Q: What does HSE give for the (11-20) surface of CsTmS2 (R-3m) (4.0 Å film)?
A: The calculated band gap is 3.50 eV.

Task: estimate the LDA result for an ultrathin sheet of SSeZr (Pmn2_1) (thickness of 2 layers).
Answer: mean electron effective mass 0.67 electron masses